Within r2SCAN+rVV10, C10H22N4O10 (space group C2) is found to have an electrons per atom (filled shells, C 2p) of 2.4, a band centre from the valence band top (filled shells, C 2p) of -4.88 eV, an electrons per atom (filled shells, H 1s) of 0.5, a band centre from the valence band top (filled shells, H 1s) of -7.03 eV, an electrons per atom (filled shells, O 2p) of 4.8 and a band centre from the valence band top (filled shells, O 2p) of -2.96 eV.
monoclinic gold zirconium telluride (Au2ZrTe3) (space group No. 12) was studied in r2SCAN+rVV10, where its electrons per atom (filled shells, Te 5p) equals 4.4 and its band centre from the valence band top (filled shells, Te 5p) equals -3.17 eV.
Ta4SeS (space group P4mm) was studied in r2SCAN+rVV10, where its electrons per atom (filled shells, Ta 5d) equals 4.0, its band centre from the Fermi level (filled shells, Ta 5d) equals -2.78 eV, its electrons per atom (filled shells, Se 4p) equals 4.4, its band centre from the Fermi level (filled shells, Se 4p) equals -5.21 eV, its electrons per atom (filled shells, S 3p) equals 4.4 and its band centre from the Fermi level (filled shells, S 3p) equals -5.79 eV.
monoclinic intermetallic ZnIn5 (space group No. 12) was studied in DFT (r2SCAN), where its electrons per atom (filled shells, Zn 3d) equals 10, its band centre from the Fermi level (filled shells, Zn 3d) equals -7.54 eV, its electrons per atom (filled shells, In 5s) equals 1.3, its band centre from the Fermi level (filled shells, In 5s) equals -4.63 eV, its electrons per atom (filled shells, In 5p) equals 1.9 and its band centre from the Fermi level (filled shells, In 5p) equals -3.66 eV.
CuAuGa4 (space group P4/mmm) was studied in DFT (r2SCAN), where its electrons per atom (filled shells, Ga 4p) equals 2.1 and its band centre from the Fermi level (filled shells, Ga 4p) equals -3.91 eV.
Within r2SCAN+rVV10, rhombohedral intermetallic BaSrPtAl (space group No. 160) is found to have an electrons per atom (filled shells, Ba 5p) of 6.0, a band centre from the Fermi level (filled shells, Ba 5p) of -14.19 eV, an electrons per atom (filled shells, Pt 5d) of 9.3, a band centre from the Fermi level (filled shells, Pt 5d) of -3.47 eV, an electrons per atom (filled shells, Al 3p) of 2.5 and a band centre from the Fermi level (filled shells, Al 3p) of -2.49 eV.
Within r2SCAN+rVV10, monoclinic rubidium thallium protactinium selenide (Rb2TlPa3Se8) (space group No. 8) is found to have an electrons per atom (filled shells, Rb 4p) of 6.0, a band centre from the Fermi level (filled shells, Rb 4p) of -11.70 eV, an electrons per atom (filled shells, Tl 6s) of 1.9, a band centre from the Fermi level (filled shells, Tl 6s) of -5.73 eV, an electrons per atom (filled shells, Tl 6p) of 1.0 and an electrons per atom (filled shells, Pa 6d) of 2.5.
monoclinic CuHPO3·2H2O (space group No. 14) was studied in r2SCAN+rVV10, where its electrons per atom (filled shells, O 2p) equals 5.1 and its band centre from the valence band top (filled shells, O 2p) equals -4.06 eV.
Within DFT (r2SCAN), orthorhombic intermetallic BaCa4Mg2 (space group No. 65) is found to have an electrons per atom (filled shells, Ba 5p) of 6.0 and a band centre from the Fermi level (filled shells, Ba 5p) of -14.52 eV.
Within DFT (r2SCAN), BiNbSe2 (space group R-3m) is found to have an electrons per atom (filled shells, Se 4p) of 4.4 and a band centre from the Fermi level (filled shells, Se 4p) of -4.09 eV.
Within r2SCAN+U, tetragonal La2CoO4 (space group No. 139) is found to have an electrons per atom (filled shells, O 2p) of 4.9 and a band centre from the valence band top (filled shells, O 2p) of -3.30 eV.
triclinic C11H9N5OS (space group No. 2) was studied in r2SCAN+rVV10, where its electrons per atom (filled shells, C 2p) equals 2.7, its band centre from the valence band top (filled shells, C 2p) equals -5.26 eV, its electrons per atom (filled shells, H 1s) equals 0.7, its band centre from the valence band top (filled shells, H 1s) equals -6.28 eV, its electrons per atom (filled shells, O 2p) equals 4.3 and its band centre from the valence band top (filled shells, O 2p) equals -6.58 eV.
Within DFT (r2SCAN), V5GaSi2 (space group I4/mcm) is found to have an electrons per atom (filled shells, V 3d) of 4.0, a band centre from the Fermi level (filled shells, V 3d) of -1.68 eV, an electrons per atom (filled shells, Si 3p) of 3.1, a band centre from the Fermi level (filled shells, Si 3p) of -3.47 eV, an electrons per atom (filled shells, Ga 4s) of 1.1 and a band centre from the Fermi level (filled shells, Ga 4s) of -7.36 eV.
Within DFT (r2SCAN), tetragonal intermetallic MgNbIr2 (space group No. 123) is found to have an electrons per atom (filled shells, Nb 4d) of 4.1, a band centre from the Fermi level (filled shells, Nb 4d) of -3.37 eV, an electrons per atom (filled shells, Ir 5d) of 8.1 and a band centre from the Fermi level (filled shells, Ir 5d) of -3.06 eV.
TlBaMoF6 (space group P-31c) was studied in r2SCAN+U, where its electrons per atom (filled shells, Tl 6s) equals 1.9, its band centre from the valence band top (filled shells, Tl 6s) equals -3.27 eV, its electrons per atom (filled shells, Tl 6p) equals 0.4, its band centre from the valence band top (filled shells, Tl 6p) equals -4.65 eV, its electrons per atom (filled shells, Ba 5p) equals 5.9 and its band centre from the valence band top (filled shells, Ba 5p) equals -11.84 eV.
rhombohedral sodium americium bromide (Na3AmBr6) (space group No. 146) was studied in r2SCAN+rVV10, where its electrons per atom (filled shells, Am 6d) equals 1.9, its electrons per atom (filled shells, Am 5f) equals 6.3, its band centre from the valence band top (filled shells, Am 5f) equals -0.71 eV, its electrons per atom (filled shells, Br 4p) equals 5.5 and its band centre from the valence band top (filled shells, Br 4p) equals -1.92 eV.